Simulation summary

[HSE06] Mg6SO3Se2 (P1): calculated minimum direct energy gap = 2.849 eV
[PBEsol] Si2CGe (Pmm2), under uniaxial strain of -0.75% in the [010] direction: volume = 15.3 Å3/atom
[r2SCAN] NaGaGe (P6_3/mmc): hole effective mass (harmonic mean over directions) = 0.103 m0
[vdW-DF-cx] Ga5N3PAs (Imm2) (remark: doubtful: it includes the strain energy of another functional's geometry): ΔEf = -0.36 eV atom⁻¹